Σ21 (4-21)[11-2] symmetric tilt grain boundary in rock-salt TiC
functional: RPBE
remark: not checked against measurements
work of separation: 2.71 J m⁻²